We ran r2SCAN on Ta2In2CO7 [#2] (close dopant pair) and found that its shortest distance between the two C atoms is 1.373 Å.
When In8PCAs6 [#1] (close dopant pair) is calculated with r2SCAN, the shortest distance between the two C atoms is 3.929 Å.
When Zn8CS7 [P63mc] (far pair) is calculated with r2SCAN, the shortest distance between the two C atoms is 6.164 Å.